First-principles data

compound  space group  functional  excess enthalpy over a mechanical mixture of F-43m ScN and F-43m InN [meV per atom]
InN4Sc3  P-43m  DFT (PBE)  0.846